freestanding (10-10)-oriented film of wurtzite AlN (P63mc, 6 cation layers thick), double-sided adsorption, 1 H2O per side per (2×1) cell of 31 Å² / r2SCAN+rVV10 (remark: not checked against measurements; sensitive to the arrangement of H; the k-mesh can miss a band edge) / ionization energy averaged over both surfaces 4.41 eV / mean electron affinity of the two faces 1.19 eV / calculated band gap (counting any surface states) 3.2 eV
In-Zn-O in the amorphous phase (In:Zn at. ratio 2:1), O atom (bonded to 4 In at 2.15 to 2.19 Å), non-defective cell, melt-quench realization 2 / HSE06 on r2SCAN geometries (remark: such values missed their lab check; a learned potential made the glass) / ¹⁷O C_Q 2.21 MHz